Computed values

tetragonal ordered AlAs0.8Sb0.2 (space group I-4m2) by DFT-PBEsol → computed band gap Eg 1.04 eV
tetragonal BiAgCs2Br6 (space group P4/mmm) by HSE03 → computed band gap Eg 0.00 eV [lab value: BiAgCs2Br6 (double perovskite, Fm-3m): band gap = 2.1 eV (single crystal, indirect)]